Computed values

RaSiO₃ (space group P1̄) / HISS / computed E_g (HISS): 6.20 eV / computed E_g^dir − E_g (HISS): 0.03 eV
orthorhombic ZnSiN₂ / HISS / computed E_g (HISS): 5.78 eV / computed E_g^dir − E_g (HISS): 0.31 eV